First-principles data

| Compound | Symmetry | System | Method | Remark | Result |
|---|---|---|---|---|---|
| H₃PO₄ attack with Si–N bond breaking at the Si(OH)₂-NH site of a Si(OH)₂NH(SiH₂NH) ring cluster representing silicon nitride in aqueous medium | - | 3 further explicit waters, etchant at 1 mol/L, an alternative to the lowest path found, associative path | LC-ωPBE-D3(BJ)/SMD//B3LYP-D4 | this method missed its lab check; rough, as a constrained structure stands in for a saddle; ωB97M-V's Si-N barriers are far below those from measured etch rates | ΔG‡(25 °C, largest rise from reactants or any earlier minimum) 12.4 kJ/mol |
| dissociation of adsorbed SiFI₃ into adsorbed SiFI₂ and I on the Co/Si-terminated CoSi(100) surface | - | - | r2SCAN+rVV10//rev-vdW-DF2 | the same calculation in rev-vdW-DF2 missed its lab check; the barrier may be too low, as DFT didn't follow the whole path; the slab's lower magnetic state isn't used | activation energy (Ea) relative to the adsorbed reactant state 0.12 eV; apparent activation energy relative to the gas-phase reactant -2.87 eV |
| isolated system of one neutral tellurium atom and one neutral barium atom | - | lowest electronic state found, spin-unrestricted | scalar-relativistic r2SCAN | - | expectation value of S² at a separation of 0.35 Å 2.00; expectation value of S² at a separation of 0.4 Å 2.01; expectation value of S² at a separation of 0.45 Å 2.00; expectation value of S² at a separation of 0.5 Å 2.01; expectation value of S² at a separation of 0.6 Å 3.01; expectation value of S² at a separation of 0.7 Å 0.00 |
| gas-phase dissociative ionization e⁻ + norbornadiene → C7H7⁺ (SMILES C1=CC2C=C[C]1C2) + H + 2 e⁻ | - | parent molecule: bicyclo[2.2.1]hepta-2,5-diene | r2SCAN-D4//ωB97X-D3(BJ) | - | thermochemical threshold Eth(0 K) 11.82 eV |
| bare Pt(111) slab | - | tricarbonyl(trimethylenemethane)ruthenium adsorbed on a full inhibitor layer of trimethoxy(propyl)silane (bound by Si(nPr)(OMe)3 → SiC6H15O3* + ½ H2; 1.8 per nm²), less one molecule per cell,, 1.67 nm² cell | optB88-vdW//r2SCAN+rVV10 | not checked against measurements | non-dissociative adsorption energy (negative if bound) -3.29 eV |
| wurtzite GaN | - | Zn substitutional on Ga (Zn_Ga), charge 0, spin 1/2, about Cs symmetry, nucleus: Ga with 4 N at 1.93 to 1.96 Å, 5.0 Å from the atom with the most spin, mean of 2 alike | HSE06 | - | CQ(⁶⁹Ga) -4.30 MHz; η 0.52; Voronoi atomic spin population ρ 0.002 electrons; net s-electron spin within the atom's projector augmented-wave sphere -0.001 electrons; p-orbital spin population in the atom's PAW sphere 0.003 electrons; d contribution to the site's PAW-sphere spin magnetisation 0.003 electrons |
| clean α-Al₂O₃(0001) | - | Si atom (in CH3Cl2Si; bonded to C and 2 Cl, and to O of the surface) of reacted SiMeCl3 (split into CH3Cl2Si (on Al and O) and Cl (on Al)), coverage 0.73 per nm² | r2SCAN+rVV10 | other products may be lower | Si–C bond length 1.82 Å; smallest bonded Si–Cl distance 2.04 Å; max. Si-Cl bond distance 2.17 Å; distance from adsorbate Si to the bonded surface O atom 1.65 Å; height above the topmost non-hydrogen atom of the adsorbate-free surface 1.8 Å |
| Si(100) 2×1 with both atoms of every dimer bearing one F | - | etch step F2(g) → F (on a further Si) + F (on its neighbour Si and a further Si), with the surface's Si-Si parted (the first reaction of F2 near the Ge-Si back bond of (*Si)2GeF2; once the site has reacted with 1 F2; Ge in place of the reacting Si atom), 1.18 nm² cell | r2SCAN+rVV10 | the saddle may be that of another motion | zero-point correction to the activation barrier from the adsorbed state -0.01 eV; difference in zero-point vibrational energy between the transition state and the separated reactants 0.01 eV |
| fluorinated MgO(111), with 13.1 bridging F per nm² | - | surface O atom (bonded to 3 Mg, and to O of the adsorbate; 2.7 Å below the adsorbate-free surface's top heavy atom) beside adsorbed atomic O, coverage 1.09 per nm² | PBEsol ΔSCF on r2SCAN+rVV10 geometries | its lab check passed, but had no case like this; a bond of the surface opens | BE(O 1s) relative to E_vac of the surface prior to adsorption (single-line experimental calibration) 538.77 eV; O 1s chemical shift referenced to the substrate's own O 1s line 2.05 eV |
| CC(C)O adsorbed on the Mo (321) facet | - | - | rev-vdW-DF2 | - | q_ads (Bader) -2.41 e; Δφ on adsorption at 1.11 nm² per adsorbate 0.21 eV; highest harmonic vibrational frequency of the adsorbate 1130 cm-1 |
| SiBrI₃* → SiI₃* + Br* on the Si-terminated tetragonal MoSi₂(112) surface | - | - | rev-vdW-DF2 | - | dTS(Br-Si), breaking bond 2.37 Å; abs(ν_imag) at the TS, rigid slab 44 cm-1; net Bader charge of the adsorbate at the transition state -0.29 e; ΔZPE‡ (forward) -0.02 eV |
| gaseous CH⁺ | - | singlet, cation of: methylidyne | ωB97X-D3(BJ) | - | interatomic distance d(C-H) 1.137 Å |
| CoGa₃ | P4₂/mnm | r2SCAN structure | PBEsol + Boltzmann transport with a constant mean free path | the same calculation in r2SCAN missed its lab check; the mean Hall coefficient's sign depends on the scattering that is assumed | 295 K ordinary Hall coeff. (low field, B along a, − for electrons, + for holes) 7.52 ×10⁻¹⁰ m³/C; low-field ordinary RH (295 K, H ∥ c) -14.0 ×10⁻¹⁰ m³/C; 295 K ordinary Hall coeff. (low field, avg. over directions, − for electrons, + for holes) 0.333 ×10⁻¹⁰ m³/C |
| a-In–Ga–Zn–O with cation ratio In:Ga:Zn = 3:2:1 | - | O atom (bonded to 3 In and 1 Zn; 3.97 Å from the defect) at an O vacancy holding one H (charge -1; as H on metal; the missing O was bonded to 3 In and 1 Ga; nearest metals Ga at 2.0 Å, In at 2.3 Å, In at 2.3 Å, In at 2.8 Å and Zn at 3.5 Å) | r²SCAN | not checked against measurements; a learned potential made the glass; it may ionize in a larger cell; metals trap two of the electrons, and in HSE06 such forms are almost never as stable as charge +1; includes a lasting rearrangement of the glass; without the cell's charged background, about 0.2 eV higher per unit of positive charge; with the core hole its sign may differ | initial-state ΔBE(O 1s) vs. the O mean in the defect-free film 0.17 eV; ΔEB(O 1s, initial state) with respect to the same site in the defect-free cell -0.29 eV |
| a-In–Ga–Zn–O with cation ratio In:Ga:Zn = 1:1:2 | - | Zn atom (bonded to 5 O; 2.57 Å from the defect) at interstitial H (charge +1; as a hydroxyl; nearest metals Zn at 2.3 Å, Zn at 2.6 Å, Zn at 2.6 Å, In at 2.7 Å and In at 2.8 Å) | LAK on r2SCAN geometries | such values missed their lab check; a learned potential made the glass | ⁶⁷Zn NMR quadrupolar coupling parameter C_Q -11.9 MHz |
| YAl₃N₄ | Cm | As substitutional on Al (As_Al), an ordered alloy, on the 2a site with 4 N neighbours at a mean 1.96 Å | HSE06 | - | shortest As–N bond length, q = -3 1.97 Å; off-center displacement of As (charge state -3) 0.72 Å; shortest As–N bond length, q = -4 2.07 Å; off-center displacement of As (charge state -4) 0.88 Å |